Computed values

r2SCAN run on orthorhombic Ga3Zn3Sc2 (space group Pmmm) finished: net magnetic moment = 0.00 μB/atom
the study of a defect (r2SCAN, against HSE06's band edges, with one trapped carrier's self-interaction removed) run on monoclinic TaLi5O5 (space group C2/m), tantalum-site zirconium finished: defect's formation energy in mid-gap, under the growth that favours it = -0.15 eV